Computed values

crystal; system; functional; remark; result
one Li atom on free-standing monolayer 1H-MoS2 with one S vacancy in the top face, under 6% biaxial tensile strain; landing site for approach from below; r2SCAN+rVV10; -; "Bader charge of Li 0.91 e; Hirshfeld moment of Li 0.01 μB; net spin moment 1 μB; shortest Li-S distance 2.42 Å; shortest Li-Mo distance 2.88 Å"
GaN; Li_Ga-F_i associate, charge -1, atom: Li with 1 F at 1.75 Å, 3 N at 1.95 to 2.03 Å and 3 Ga at 2.66 to 2.72 Å, part of the defect; DFT (r2SCAN); -; Bader charge of Li (ground state) 0.83 e
lithium interstitial in amorphous Ru80P20; seeded in the largest open-volume sites and relaxed, site-averaged; DFT (r2SCAN); a learned potential made the glass; "Bader charge of Li (at rest) 0.82 e; Bader volume of Li (at rest) 2.6 Å³; magnetic moment of Li (at rest) 0 μB; distance from Li to its nearest atom (at rest) 2.34 Å"